First-principles data

PBEsol on HSE06 geometries run on alpha-alumina, yttrium atom occupying an aluminum lattice site complexed with an yttrium atom occupying an aluminum lattice site, charge +1, spin 1/2, about C1 symmetry, nucleus: Al with 6 O at 1.80 to 2.01 Å, 1.97 Å from the atom with the most spin finished: quadrupole coupling eQVzz/h of ²⁷Al = 4.13 MHz, net spin on the atom (in its Voronoi cell) = -0.005 electrons
DD-PBE0 on HSE06 geometries run on wurtzite aluminum nitride, beryllium atom occupying an aluminum lattice site complexed with a lithium atom occupying an aluminum lattice site, charge -1, spin 1, about C1 symmetry, nucleus: Al with 4 N at 1.88 to 1.89 Å, 1.89 Å from the atom with the most spin finished: quadrupole coupling eQVzz/h of ²⁷Al = -2.67 MHz, net spin on the atom (in its Voronoi cell) = 0.001 electrons